Relaxed structures from a DFT study of Mg on Si's site at the Si core of the basal 90° Shockley partial in SiC (P63mc)

They can include metastable forms and reference structures, such as a clean host or a free molecule. Learned potentials proposed many of the starting structures, and made any amorphous part.

The defect in the dipole's cell (C448MgSi447, net moment 1.1 μB), relaxed in r2SCAN:
896
Lattice="19.5527 -20.1928 -1.5565 17.7566 20.1928 1.5522 0 0 12.3107" pbc="T T T"
C 14.093 -10.47 -0.209
Si 8.973 -2.385 -0.185
C 8.887 -5.502 -0.063
C 17.579 -17.967 -0.013
Si 19.373 -17.344 -0.01
C 19.46 -15.456 -0.014
Si 15.944 -14.793 -0.009
Si 21.247 -14.825 -0.012
C 15.975 -12.906 -0.011
C 21.294 -12.925 -0.016
Si 14.205 -12.299 -0.014
Si 19.523 -12.288 -0.012
Si 24.857 -12.311 -0.021
C 19.562 -10.397 -0.034
C 24.873 -10.399 -0.016
Si 12.398 -9.781 -0.019
Si 17.775 -9.776 -0.008
Si 23.091 -9.757 -0.015
Si 28.435 -9.762 -0.017
C 12.404 -7.909 -0.022
C 17.731 -7.873 -0.016
C 23.08 -7.845 -0.012
C 28.444 -7.832 -0.01
Si 8.88 -7.351 -0.033
Si 14.164 -7.261 -0.025
Si 19.495 -7.243 -0.013
Si 24.86 -7.2 -0.01
Si 30.236 -7.208 -0.017
C 14.119 -5.376 -0.026
C 19.442 -5.349 -0.01
C 24.832 -5.286 -0.004
C 30.261 -5.289 -0.021
Si 10.643 -4.885 -0.019
Si 5.407 -4.812 -0.021
Si 15.874 -4.743 -0.009
Si 21.204 -4.707 -0.011
Si 32.082 -4.691 -0.011
Si 26.62 -4.622 0.03
C 10.651 -3.054 -0.01
C 5.489 -2.926 -0.018
C 15.774 -2.85 -0.001
C 21.089 -2.81 -0.012
C 32.163 -2.785 -0.016
Si 13.987 -2.251 0.001
Si 3.789 -2.238 0.011
Si 19.268 -2.196 -0.008
Si 24.645 -2.12 0.012
Si 30.376 -2.112 -0.028
C 13.784 -0.363 0.026
C 19.057 -0.31 -0.004
C 36.009 -0.305 -0.005
C 26.566 -2.685 0.09
C 4.054 -0.346 0.071
Si 5.932 0.243 0.122
Si 11.99 0.231 0.07
Si 27.174 0.539 0.365
Si 9.405 0.205 1.202
C 8.07 -3.027 1.363
Si 25.074 0.535 1.411
C 8.968 2.097 1.413
C 20.232 -17.982 1.533
C 22.122 -15.468 1.529
C 16.809 -15.434 1.529
Si 23.922 -14.852 1.521
Si 18.595 -14.817 1.527
C 13.324 -12.883 1.533
C 18.647 -12.938 1.525
C 23.96 -12.94 1.52
Si 16.882 -12.276 1.527
Si 22.184 -12.297 1.524
C 17.046 -10.455 1.511
C 11.541 -10.407 1.532
C 22.203 -10.396 1.525
C 27.544 -10.409 1.522
Si 9.768 -9.806 1.529
Mg 15.096 -9.784 1.544
Si 20.418 -9.766 1.524
Si 25.764 -9.756 1.524
C 9.76 -7.941 1.513
C 20.397 -7.863 1.527
C 25.765 -7.832 1.528
C 15.055 -7.685 1.514
Si 11.528 -7.325 1.53
Si 16.835 -7.248 1.522
Si 22.17 -7.228 1.528
Si 27.55 -7.19 1.534
C 6.254 -5.455 1.516
C 11.507 -5.462 1.529
C 16.785 -5.348 1.529
C 22.122 -5.33 1.53
C 27.558 -5.269 1.546
Si 8.028 -4.876 1.458
Si 13.24 -4.781 1.528
Si 18.537 -4.719 1.53
Si 23.894 -4.678 1.533
Si 29.385 -4.659 1.533
C 2.888 -2.871 1.542
C 13.165 -2.889 1.54
C 18.418 -2.825 1.533
C 23.778 -2.782 1.535
C 29.454 -2.76 1.533
Si 6.371 -2.358 1.526
Si 11.394 -2.308 1.525
Si 16.611 -2.215 1.54
Si 21.94 -2.176 1.532
Si 33.117 -2.176 1.528
C 21.695 -0.293 1.53
C 33.357 -0.283 1.504
Si 19.893 0.329 1.54
Si 35.162 0.337 1.526
Si 29.928 0.397 1.523
C 14.383 2.18 1.549
C 19.725 2.221 1.542
Si 5.183 2.797 1.544
Si 10.753 2.758 1.515
Si 16.154 2.822 1.545
Si 21.468 2.867 1.54
Si 31.86 2.895 1.546
C 5.251 4.697 1.535
C 10.689 4.661 1.53
C 16.068 4.713 1.542
C 21.395 4.75 1.546
C 31.922 4.779 1.545
Si 7.058 5.308 1.508
Si 12.47 5.316 1.539
Si 17.837 5.356 1.543
C 7.081 7.229 1.526
C 12.445 7.227 1.54
C 17.797 7.251 1.544
C 23.116 7.283 1.549
C 28.423 7.322 1.545
Si 10.656 7.854 1.537
Si 16.013 7.87 1.543
Si 21.339 7.888 1.545
C 10.66 9.772 1.541
C 16.006 9.765 1.544
C 21.325 9.765 1.544
C 26.636 9.778 1.541
Si 14.229 10.402 1.544
Si 19.555 10.396 1.544
Si 24.862 10.384 1.542
C 14.251 12.309 1.547
C 19.569 12.287 1.545
C 24.862 12.252 1.536
Si 16.04 12.929 1.547
Si 21.345 12.899 1.543
C 16.095 14.824 1.549
C 21.387 14.781 1.543
Si 17.891 15.45 1.55
Si 27.661 -2.098 1.605
C 11.154 -0.418 1.592
C 1.344 -0.318 1.551
C 16.393 -0.328 1.558
Si 3.152 0.303 1.568
Si 14.57 0.286 1.582
C 3.354 2.193 1.551
C 30.084 2.287 1.559
C 24.912 2.384 1.552
Si 26.663 2.994 1.602
C 26.664 4.846 1.574
Si 23.145 5.405 1.552
Si 28.426 5.46 1.551
Si 26.649 7.918 1.55
C 18.004 17.346 1.556
Si 16.256 17.994 1.553
C 28.156 -0.242 1.73
C 6.744 -0.522 1.758
C 8.276 -0.526 2.471
Si 8.807 -2.357 2.906
Si 8.879 -7.339 3.047
C 8.876 -5.478 3.02
Si 10.616 -4.83 3.05
Si 24.683 -2.123 3.044
C 30.812 -0.251 3.017
C 24.41 -0.239 3.002
Si 22.551 0.361 3.05
Si 7.942 2.72 2.971
C 7.956 4.642 3.025
C 17.575 -17.966 3.067
Si 19.369 -17.343 3.071
C 19.457 -15.455 3.07
Si 15.95 -14.774 3.067
Si 21.244 -14.824 3.066
C 15.976 -12.894 3.065
C 21.292 -12.923 3.065
Si 14.197 -12.268 3.091
Si 19.519 -12.288 3.064
Si 24.859 -12.313 3.057
C 19.552 -10.397 3.078
C 24.874 -10.4 3.063
Si 12.423 -9.804 3.095
Si 17.76 -9.778 3.053
Si 23.091 -9.758 3.065
Si 28.435 -9.761 3.064
C 12.41 -7.926 3.065
C 17.724 -7.875 3.063
C 23.08 -7.846 3.067
C 28.444 -7.831 3.073
Si 14.163 -7.273 3.068
Si 19.49 -7.245 3.066
Si 24.861 -7.202 3.067
Si 30.236 -7.208 3.075
C 14.124 -5.383 3.073
C 19.439 -5.351 3.069
C 24.834 -5.289 3.068
C 30.263 -5.29 3.084
Si 5.408 -4.818 3.065
Si 15.873 -4.744 3.069
Si 21.202 -4.709 3.07
Si 32.088 -4.699 3.075
Si 26.623 -4.624 3.075
C 5.494 -2.94 3.073
C 10.573 -2.934 3.056
C 15.77 -2.848 3.077
C 21.083 -2.815 3.07
C 32.182 -2.802 3.079
C 26.573 -2.689 3.077
Si 3.784 -2.248 3.081
Si 13.978 -2.245 3.085
Si 19.265 -2.198 3.075
Si 30.411 -2.116 3.071
C 13.699 -0.362 3.139
C 3.972 -0.35 3.11
C 19.049 -0.313 3.073
C 36 -0.303 3.076
Si 5.765 0.241 3.146
Si 0.504 0.321 3.094
Si 17.247 0.312 3.086
Si 32.563 0.363 3.055
C 6.069 2.131 3.067
C 11.663 2.122 3.086
C 17.071 2.206 3.082
C 22.354 2.247 3.081
C 32.71 2.254 3.078
C 27.526 2.375 3.148
Si 2.489 2.83 3.093
Si 13.453 2.783 3.089
Si 18.825 2.844 3.079
Si 24.07 2.931 3.102
Si 34.487 2.873 3.078
Si 29.278 3 3.094
C 13.378 4.682 3.08
C 18.741 4.731 3.081
C 24.03 4.801 3.101
C 29.299 4.849 3.085
Si 9.76 5.279 3.064
Si 15.157 5.336 3.082
Si 20.499 5.375 3.083
Si 25.781 5.447 3.108
Si 31.071 5.439 3.087
C 9.761 7.208 3.074
C 15.122 7.239 3.082
C 20.461 7.263 3.083
C 25.767 7.311 3.093
Si 7.981 7.862 3.069
Si 13.334 7.86 3.081
Si 18.682 7.879 3.082
Si 23.992 7.905 3.087
Si 29.312 7.924 3.085
C 13.333 9.767 3.083
C 18.67 9.765 3.082
C 23.977 9.77 3.081
Si 11.554 10.418 3.081
Si 16.897 10.399 3.083
Si 22.207 10.391 3.082
C 11.569 12.343 3.085
C 16.918 12.297 3.085
C 22.213 12.271 3.081
Si 18.698 12.918 3.085
Si 23.987 12.869 3.075
Si 13.367 12.95 3.084
C 18.752 14.808 3.087
C 13.412 14.851 3.086
Si 20.538 15.428 3.085
Si 15.222 15.466 3.088
C 15.327 17.365 3.089
Si 18.911 17.979 3.095
C 14.107 -10.457 3.215
Si 11.82 0.221 3.187
Si 27.871 0.566 3.438
Si 8.338 0.214 4.293
C 8.056 -3.006 4.496
Si 29.976 0.54 4.48
C 8.796 2.082 4.502
C 20.232 -17.981 4.609
Si 22.039 -17.359 4.611
C 22.122 -15.465 4.604
C 16.805 -15.435 4.606
Si 18.585 -14.808 4.606
Si 23.921 -14.849 4.597
C 13.309 -12.915 4.626
C 18.625 -12.913 4.604
C 23.959 -12.939 4.597
Si 16.855 -12.275 4.601
Si 22.184 -12.295 4.602
C 11.51 -10.411 4.625
C 16.859 -10.394 4.601
C 22.205 -10.395 4.607
C 27.543 -10.41 4.599
Si 9.755 -9.808 4.61
Si 15.065 -9.784 4.608
Si 20.423 -9.762 4.608
Si 25.765 -9.755 4.602
C 9.757 -7.943 4.587
C 15.059 -7.89 4.604
C 20.398 -7.859 4.606
C 25.764 -7.83 4.607
Si 11.524 -7.323 4.591
Si 16.822 -7.262 4.6
Si 22.173 -7.224 4.606
Si 27.546 -7.181 4.612
C 6.255 -5.462 4.598
C 11.502 -5.455 4.585
C 16.771 -5.371 4.606
C 22.129 -5.325 4.608
C 27.536 -5.245 4.625
Si 8.019 -4.867 4.556
Si 13.242 -4.789 4.609
Si 18.525 -4.728 4.607
Si 23.905 -4.671 4.606
Si 29.34 -4.608 4.609
C 2.89 -2.865 4.621
C 13.178 -2.908 4.615
C 18.412 -2.833 4.612
C 23.812 -2.766 4.599
C 29.337 -2.632 4.606
Si 11.412 -2.361 4.627
Si 6.375 -2.299 4.609
Si 16.611 -2.216 4.616
Si 21.951 -2.174 4.603
Si 33.128 -2.176 4.61
C 1.359 -0.318 4.642
C 16.406 -0.329 4.623
C 21.697 -0.293 4.582
C 33.359 -0.284 4.607
Si 14.595 0.289 4.64
Si 19.892 0.329 4.603
Si 35.16 0.338 4.618
Si 25.117 0.389 4.598
C 3.368 2.188 4.635
C 14.398 2.182 4.623
C 19.721 2.221 4.617
C 24.957 2.285 4.632
C 30.139 2.387 4.623
Si 10.683 2.685 4.598
Si 5.203 2.782 4.628
Si 16.161 2.826 4.621
Si 21.462 2.867 4.618
Si 31.893 2.938 4.62
C 10.656 4.62 4.61
C 5.258 4.687 4.615
C 16.072 4.715 4.62
C 21.393 4.751 4.622
C 26.661 4.833 4.65
C 31.94 4.806 4.623
Si 7.065 5.294 4.587
Si 12.453 5.296 4.616
Si 17.84 5.357 4.62
Si 23.139 5.417 4.628
Si 28.426 5.449 4.634
C 7.084 7.222 4.604
C 12.437 7.216 4.618
C 17.799 7.252 4.621
C 23.112 7.29 4.625
C 28.424 7.316 4.626
Si 10.654 7.854 4.614
Si 16.014 7.871 4.62
Si 21.337 7.891 4.623
Si 26.65 7.917 4.629
C 10.66 9.773 4.618
C 16.007 9.766 4.621
C 21.323 9.767 4.621
C 26.634 9.775 4.62
Si 14.23 10.404 4.621
Si 19.554 10.397 4.622
Si 24.863 10.386 4.619
C 14.251 12.312 4.623
C 19.569 12.287 4.623
C 24.862 12.256 4.613
Si 16.04 12.93 4.623
Si 21.344 12.898 4.621
C 16.095 14.825 4.626
C 21.387 14.779 4.622
Si 17.891 15.451 4.627
C 18.003 17.349 4.633
Si 16.253 17.994 4.63
Si 27.383 -2.07 4.671
C 6.593 -0.402 4.688
Si 3.179 0.298 4.667
Si 26.667 2.975 4.675
C 11.023 -0.531 4.837
C 26.894 -0.235 4.791
C 9.481 -0.553 5.513
Si 8.972 -2.385 5.971
C 17.579 -17.966 6.142
Si 19.372 -17.341 6.147
C 19.456 -15.449 6.145
Si 15.94 -14.793 6.144
Si 21.245 -14.823 6.143
C 15.969 -12.904 6.143
C 21.287 -12.921 6.141
Si 14.202 -12.275 6.146
Si 19.513 -12.286 6.14
Si 24.857 -12.31 6.135
C 19.526 -10.395 6.142
C 24.873 -10.398 6.141
Si 12.422 -9.793 6.145
Si 17.743 -9.766 6.135
Si 23.092 -9.756 6.143
Si 28.436 -9.762 6.139
C 12.408 -7.916 6.138
C 17.722 -7.872 6.142
C 23.081 -7.844 6.145
C 28.445 -7.832 6.146
Si 8.878 -7.352 6.122
Si 14.17 -7.283 6.139
Si 19.491 -7.242 6.143
Si 24.861 -7.2 6.146
Si 30.236 -7.207 6.138
C 8.885 -5.502 6.094
C 14.127 -5.402 6.146
C 19.438 -5.35 6.146
C 30.262 -5.289 6.135
Si 10.64 -4.886 6.137
Si 5.406 -4.812 6.134
Si 15.873 -4.749 6.146
Si 21.202 -4.708 6.145
Si 32.082 -4.691 6.144
C 10.65 -3.054 6.147
C 5.489 -2.925 6.137
C 21.087 -2.811 6.144
C 32.163 -2.785 6.139
Si 19.266 -2.199 6.149
Si 30.376 -2.112 6.127
C 24.241 -0.261 6.105
C 30.642 -0.22 6.081
Si 22.491 0.353 6.131
Si 32.5 0.372 6.126
C 11.69 2.123 6.141
Si 7.953 2.723 6.09
C 7.959 4.645 6.125
Si 9.76 5.283 6.144
Si 7.981 7.862 6.146
C 14.199 -10.403 6.168
C 24.832 -5.286 6.151
Si 26.62 -4.622 6.185
C 15.773 -2.855 6.155
C 26.566 -2.685 6.245
Si 13.988 -2.25 6.158
Si 3.789 -2.238 6.166
Si 24.645 -2.12 6.167
C 13.785 -0.362 6.182
C 4.054 -0.346 6.227
C 19.057 -0.312 6.152
C 36.009 -0.305 6.151
Si 11.99 0.231 6.226
Si 0.499 0.322 6.169
Si 17.241 0.312 6.165
C 6.1 2.14 6.183
C 17.068 2.205 6.162
C 22.346 2.246 6.153
C 32.699 2.254 6.157
C 27.513 2.351 6.226
Si 13.466 2.796 6.152
Si 18.825 2.842 6.159
Si 24.065 2.935 6.154
Si 29.267 2.946 6.177
Si 34.483 2.87 6.158
C 13.383 4.689 6.155
C 18.74 4.729 6.16
C 24.027 4.802 6.16
C 29.288 4.813 6.171
Si 15.16 5.339 6.157
Si 20.499 5.374 6.161
Si 25.781 5.444 6.182
Si 31.059 5.417 6.168
C 9.761 7.211 6.152
C 15.124 7.241 6.158
C 20.461 7.262 6.161
C 25.766 7.309 6.169
Si 13.335 7.859 6.156
Si 18.682 7.879 6.16
Si 23.991 7.904 6.164
Si 29.306 7.921 6.168
C 13.335 9.765 6.158
C 18.67 9.765 6.16
C 23.977 9.77 6.159
Si 11.557 10.414 6.158
Si 16.897 10.399 6.161
Si 22.207 10.391 6.159
C 11.575 12.332 6.162
C 16.917 12.298 6.162
C 22.213 12.27 6.159
Si 13.37 12.947 6.164
Si 18.698 12.919 6.162
Si 23.988 12.866 6.154
C 13.418 14.847 6.167
C 18.752 14.809 6.164
Si 20.538 15.43 6.163
Si 15.225 15.465 6.166
C 15.334 17.363 6.17
Si 18.913 17.98 6.175
Si 5.932 0.244 6.278
Si 27.174 0.538 6.52
Si 9.405 0.206 7.357
C 8.069 -3.027 7.518
Si 8.025 -4.876 7.612
Si 25.073 0.535 7.566
C 8.968 2.097 7.568
C 20.232 -17.981 7.689
C 22.122 -15.466 7.684
C 16.807 -15.433 7.683
Si 23.922 -14.851 7.676
Si 18.586 -14.806 7.682
C 13.321 -12.888 7.687
C 18.625 -12.911 7.681
C 23.957 -12.939 7.676
Si 16.857 -12.279 7.679
Si 22.181 -12.295 7.679
C 11.539 -10.411 7.686
C 16.864 -10.395 7.679
C 22.197 -10.394 7.68
C 27.546 -10.409 7.677
Si 9.764 -9.807 7.681
Si 15.088 -9.773 7.678
Si 20.412 -9.762 7.679
Si 25.767 -9.755 7.679
C 9.76 -7.942 7.668
C 15.064 -7.889 7.679
C 20.395 -7.861 7.682
C 25.766 -7.832 7.683
Si 11.527 -7.324 7.68
Si 16.826 -7.256 7.68
Si 22.17 -7.227 7.683
Si 27.551 -7.19 7.689
C 6.252 -5.455 7.671
C 11.505 -5.462 7.684
C 16.773 -5.369 7.685
C 22.121 -5.33 7.685
C 27.559 -5.269 7.701
Si 13.239 -4.784 7.682
Si 18.527 -4.726 7.685
Si 23.893 -4.678 7.688
Si 29.385 -4.659 7.688
C 2.887 -2.871 7.697
C 13.165 -2.892 7.695
C 18.413 -2.832 7.689
C 23.778 -2.782 7.69
C 29.455 -2.76 7.689
Si 6.37 -2.357 7.681
Si 11.394 -2.309 7.68
Si 16.61 -2.216 7.695
Si 21.939 -2.177 7.687
Si 33.117 -2.176 7.683
C 11.154 -0.419 7.747
C 1.344 -0.318 7.707
C 16.393 -0.329 7.713
C 21.695 -0.293 7.685
C 33.357 -0.283 7.659
Si 3.152 0.303 7.723
Si 14.571 0.288 7.737
Si 19.893 0.329 7.695
Si 35.162 0.337 7.681
Si 29.929 0.396 7.678
C 3.354 2.193 7.707
C 14.383 2.181 7.705
C 19.725 2.221 7.697
C 30.083 2.286 7.714
C 24.911 2.384 7.708
Si 5.183 2.797 7.699
Si 10.753 2.758 7.67
Si 16.154 2.823 7.7
Si 21.468 2.866 7.696
Si 31.861 2.892 7.701
C 5.251 4.697 7.691
C 10.689 4.661 7.686
C 16.068 4.714 7.698
C 21.395 4.75 7.701
C 26.662 4.844 7.73
C 31.922 4.771 7.703
Si 7.058 5.308 7.663
Si 12.47 5.316 7.694
Si 17.837 5.356 7.698
Si 23.145 5.405 7.707
Si 28.424 5.457 7.706
C 7.081 7.23 7.682
C 12.445 7.227 7.696
C 17.798 7.251 7.699
C 23.115 7.282 7.703
C 28.417 7.319 7.704
Si 10.657 7.854 7.692
Si 16.013 7.87 7.698
Si 21.339 7.888 7.7
Si 26.645 7.917 7.707
C 10.661 9.772 7.696
C 16.006 9.765 7.699
C 21.324 9.765 7.698
C 26.625 9.776 7.702
Si 14.229 10.402 7.699
Si 19.555 10.396 7.699
Si 24.856 10.384 7.7
C 14.251 12.309 7.702
C 19.569 12.287 7.7
C 24.859 12.252 7.692
Si 16.04 12.929 7.702
Si 21.344 12.899 7.698
C 16.095 14.824 7.705
C 21.387 14.781 7.699
Si 17.891 15.449 7.705
C 18.004 17.346 7.711
Si 16.256 17.994 7.708
Si 27.66 -2.098 7.76
Si 26.662 2.993 7.757
C 6.744 -0.522 7.913
C 28.156 -0.242 7.885
C 8.275 -0.526 8.626
Si 8.806 -2.356 9.06
Si 7.942 2.72 9.127
C 17.575 -17.965 9.222
Si 19.368 -17.34 9.225
C 19.454 -15.448 9.222
Si 15.951 -14.781 9.223
Si 21.243 -14.822 9.221
C 15.977 -12.897 9.222
C 21.286 -12.92 9.218
Si 14.208 -12.278 9.222
Si 19.514 -12.286 9.22
Si 24.859 -12.312 9.212
C 14.202 -10.406 9.203
C 19.529 -10.395 9.217
C 24.876 -10.399 9.215
Si 12.427 -9.793 9.219
Si 17.749 -9.766 9.218
Si 23.094 -9.757 9.216
Si 28.436 -9.761 9.219
C 12.416 -7.924 9.215
C 17.724 -7.872 9.219
C 23.082 -7.845 9.22
C 28.444 -7.831 9.228
Si 8.877 -7.338 9.2
Si 14.172 -7.28 9.214
Si 19.492 -7.242 9.221
Si 24.862 -7.201 9.222
Si 30.236 -7.208 9.23
C 8.874 -5.478 9.175
C 14.13 -5.401 9.216
C 19.437 -5.351 9.224
C 24.835 -5.289 9.223
C 30.263 -5.29 9.239
Si 5.407 -4.817 9.221
Si 10.613 -4.829 9.203
Si 15.873 -4.746 9.224
Si 21.2 -4.709 9.224
Si 32.088 -4.699 9.23
Si 26.623 -4.624 9.23
C 5.494 -2.94 9.228
C 10.572 -2.934 9.21
C 15.77 -2.85 9.232
C 21.082 -2.815 9.225
C 32.182 -2.803 9.235
C 26.573 -2.689 9.232
Si 3.784 -2.248 9.236
Si 13.979 -2.243 9.237
Si 19.264 -2.2 9.228
Si 24.683 -2.123 9.199
Si 30.411 -2.117 9.226
C 19.049 -0.314 9.228
C 30.812 -0.252 9.172
C 36 -0.303 9.231
C 24.41 -0.239 9.157
Si 0.504 0.321 9.249
Si 17.247 0.312 9.24
Si 22.551 0.361 9.205
Si 32.563 0.361 9.21
C 6.069 2.131 9.222
C 11.663 2.122 9.241
C 17.071 2.206 9.237
C 22.354 2.247 9.237
C 32.711 2.251 9.234
Si 2.489 2.831 9.248
Si 13.453 2.784 9.244
Si 18.825 2.844 9.234
Si 34.487 2.872 9.233
Si 29.278 2.998 9.248
C 7.956 4.642 9.181
C 13.378 4.682 9.235
C 18.741 4.731 9.236
C 29.298 4.847 9.24
Si 9.76 5.279 9.22
Si 15.157 5.336 9.237
Si 20.499 5.375 9.238
Si 31.07 5.434 9.239
C 9.761 7.208 9.23
C 15.123 7.239 9.237
C 20.461 7.263 9.239
C 25.763 7.309 9.249
Si 7.981 7.863 9.224
Si 13.334 7.861 9.237
Si 18.682 7.879 9.238
Si 23.988 7.904 9.243
Si 29.307 7.918 9.24
C 13.333 9.767 9.238
C 18.67 9.765 9.238
C 23.972 9.77 9.238
Si 11.555 10.418 9.236
Si 16.897 10.399 9.238
Si 22.204 10.391 9.238
C 11.57 12.343 9.24
C 16.917 12.297 9.24
C 22.212 12.271 9.236
Si 18.698 12.918 9.24
Si 23.985 12.87 9.23
Si 13.367 12.95 9.239
C 18.752 14.808 9.242
C 13.412 14.851 9.241
Si 20.538 15.428 9.24
Si 15.222 15.466 9.243
C 15.328 17.365 9.245
C 3.972 -0.35 9.265
C 13.7 -0.361 9.293
Si 5.765 0.241 9.301
Si 11.82 0.222 9.342
C 27.526 2.374 9.304
Si 24.069 2.931 9.257
C 24.028 4.8 9.257
Si 25.78 5.445 9.263
Si 18.911 17.979 9.251
Si 27.871 0.565 9.594
Si 8.338 0.214 10.448
Si 29.976 0.539 10.635
C 13.312 -12.907 10.75
C 11.522 -10.411 10.745
Si 15.096 -9.764 10.735
C 9.758 -7.942 10.738
Si 11.523 -7.319 10.742
C 11.502 -5.453 10.734
Si 8.018 -4.867 10.712
Si 13.241 -4.785 10.748
C 8.056 -3.006 10.651
C 21.697 -0.293 10.737
C 8.796 2.082 10.658
Si 7.066 5.294 10.742
C 20.232 -17.981 10.761
Si 22.039 -17.359 10.765
C 22.122 -15.466 10.757
C 16.806 -15.436 10.762
Si 18.586 -14.809 10.763
Si 23.922 -14.85 10.751
C 18.626 -12.913 10.761
C 23.96 -12.939 10.75
Si 16.859 -12.277 10.763
Si 22.185 -12.295 10.755
C 16.869 -10.394 10.757
C 22.209 -10.395 10.751
C 27.543 -10.41 10.754
Si 9.754 -9.805 10.751
Si 20.429 -9.762 10.751
Si 25.765 -9.755 10.756
C 15.063 -7.883 10.752
C 20.401 -7.859 10.757
C 25.764 -7.83 10.762
Si 16.829 -7.257 10.761
Si 22.174 -7.223 10.759
Si 27.546 -7.181 10.767
C 6.255 -5.461 10.753
C 16.772 -5.369 10.763
C 22.13 -5.324 10.762
C 27.536 -5.245 10.78
Si 18.527 -4.726 10.764
Si 23.905 -4.671 10.761
Si 29.34 -4.608 10.764
C 2.89 -2.865 10.777
C 13.177 -2.906 10.763
C 18.412 -2.832 10.767
C 23.812 -2.766 10.754
C 29.337 -2.632 10.761
Si 11.411 -2.36 10.78
Si 6.375 -2.298 10.764
Si 16.611 -2.215 10.77
Si 21.951 -2.174 10.758
Si 33.128 -2.176 10.765
Si 27.383 -2.07 10.827
C 6.592 -0.402 10.843
C 1.359 -0.318 10.796
C 16.406 -0.329 10.778
C 33.359 -0.284 10.763
Si 3.179 0.298 10.822
Si 14.595 0.289 10.795
Si 19.892 0.329 10.757
Si 35.16 0.338 10.773
Si 25.117 0.389 10.753
C 3.369 2.188 10.789
C 14.398 2.182 10.778
C 19.721 2.221 10.772
C 24.957 2.284 10.788
C 30.139 2.386 10.778
Si 10.683 2.685 10.754
Si 5.203 2.782 10.783
Si 16.161 2.826 10.776
Si 21.461 2.866 10.773
Si 31.894 2.934 10.774
Si 26.667 2.974 10.83
C 10.656 4.62 10.765
C 5.258 4.687 10.77
C 16.072 4.715 10.775
C 21.392 4.751 10.777
C 26.66 4.832 10.805
C 31.942 4.802 10.774
Si 12.453 5.296 10.771
Si 17.84 5.357 10.776
Si 23.138 5.417 10.784
Si 28.424 5.447 10.787
C 7.084 7.222 10.758
C 12.437 7.216 10.773
C 17.799 7.252 10.776
C 23.111 7.29 10.782
C 28.419 7.313 10.78
Si 10.655 7.854 10.769
Si 16.014 7.871 10.775
Si 21.336 7.891 10.779
Si 26.645 7.915 10.783
C 10.66 9.773 10.774
C 16.007 9.766 10.776
C 21.322 9.767 10.777
C 26.629 9.774 10.77
Si 14.23 10.404 10.776
Si 19.553 10.397 10.778
Si 24.858 10.386 10.773
C 14.251 12.312 10.778
C 19.568 12.287 10.778
C 24.861 12.256 10.767
Si 16.04 12.93 10.779
Si 21.343 12.898 10.776
C 16.095 14.825 10.781
C 21.386 14.779 10.777
Si 17.891 15.451 10.782
C 18.003 17.349 10.788
Si 16.253 17.994 10.786
C 26.894 -0.235 10.947
C 11.022 -0.53 10.991
C 9.481 -0.552 11.668
C 30.642 -0.219 12.237
Si 7.953 2.723 12.245
C 24.241 -0.261 12.26
Si 0.499 0.322 12.323
Si 17.241 0.312 12.32
Si 22.491 0.353 12.286
Si 32.5 0.371 12.282
C 6.1 2.14 12.339
C 11.689 2.123 12.297
C 17.068 2.205 12.317
C 22.346 2.246 12.308
C 32.699 2.255 12.312
Si 13.465 2.796 12.308
Si 18.825 2.842 12.314
Si 24.065 2.935 12.31
Si 29.268 2.946 12.333
Si 34.484 2.869 12.314
C 7.96 4.645 12.28
C 13.383 4.689 12.311
C 18.74 4.729 12.315
C 24.027 4.802 12.316
C 29.289 4.815 12.325
Si 9.76 5.283 12.299
Si 15.16 5.339 12.312
Si 20.499 5.373 12.317
Si 25.781 5.444 12.337
Si 31.062 5.414 12.314
C 9.761 7.211 12.307
C 15.124 7.24 12.313
C 20.461 7.262 12.317
C 25.766 7.31 12.325
Si 7.981 7.862 12.301
Si 13.335 7.859 12.311
Si 18.681 7.879 12.316
Si 23.991 7.904 12.32
Si 29.304 7.919 12.315
C 13.335 9.765 12.313
C 18.669 9.765 12.316
C 23.977 9.77 12.314
Si 11.557 10.414 12.314
Si 16.897 10.399 12.316
Si 22.207 10.391 12.315
C 11.575 12.332 12.318
C 16.917 12.298 12.318
C 22.213 12.27 12.314
Si 13.369 12.947 12.319
Si 18.698 12.919 12.317
Si 23.988 12.866 12.309
C 13.418 14.847 12.323
C 18.752 14.809 12.32
Si 20.538 15.43 12.319
Si 15.225 15.465 12.322
C 15.334 17.363 12.325
Si 18.913 17.98 12.33
C 27.513 2.352 12.382
